Simulation summary

C8H14O6Se2 (space group P-1) / B3LYP+SOC / calculated smallest direct gap 6.316 eV
CSc4 (space group Cmce) / WC / density of states within about 0.2 eV of the Fermi level 1.746 states/eV per atom